Calculated properties

Compound; System; Theory; I–H bond distance in the adsorbate [Å]
HI* on Si-terminated RhSi(011) (MnP prototype, b < a < c) at a preadsorbed I coverage of 8.8 nm⁻²; 1.58 nm² of surface per periodic cell; rev-vdW-DF2; 1.65
HI/TaSi2(10-12) (Si-terminated, Si precoverage 7.9 nm⁻²); 1.53 nm² of surface per periodic cell; rev-vdW-DF2; 1.68